Computed values

PBE+U run on LiCuCoF6 (Cmm2) finished: cell volume per atom = 11.1 Å3/atom
optB88-vdW run on ZnB4Pb (Pmmm) (remark: doubtful: it relaxed to a cell whose proportions differ from the given one's by over 8%) finished: cell volume per atom = 12.2 Å3/atom